First-principles data

otherwise clean germanium (001)-(2×1) surface, reaction SiH2* → SiH* + H* (decomposition of an adsorbed fragment; the group's H moves to a surface Ge atom that is two bonds from its site) bridging the two atoms of one dimer (Ge and Ge), surface supercell of 2.56 nm² by r²SCAN+rVV10 => zero-point correction to the activation barrier -0.11 eV, zero-point correction to the reaction energy -0.02 eV
hydroxylated (101) surface of α-cristobalite SiO2, 4.9 OH nm⁻², all single silanols, reaction O-H* + RuCp2 → O-Ru(C5H5)* + CpH (first ligand exchange), surface supercell of 1.63 nm² by r²SCAN+rVV10 => zero-point correction to the activation barrier (from the adsorbed state) -0.06 eV, zero-point correction to the transition-state energy (relative to the separated reactants) -0.05 eV, zero-point correction to the adsorption energy before reaction 0.01 eV, zero-point correction to the reaction energy (from the separated reactants to the separated products) -0.07 eV